| Compound | Symmetry | Method | Result |
|---|---|---|---|
| CaIn2Te4 | I-4, tetragonal | PBEsol | mass density 5.331 g/cm3; mean nearest-neighbor separation 2.845 Å; length of lattice vector a 7.301 Å; lattice constant c 9.118 Å; average nearest-neighbor distance at the 4-coordinate Ca site 3.195 Å |
| Lu2Si3N4O3 | P-421m | PBE | mass density 6.354 g/cm3; mean nearest-neighbor separation 1.794 Å; length of lattice vector a 7.586 Å; lattice constant c 4.889 Å; average nearest-neighbor distance at the 9-coordinate Lu site 2.535 Å |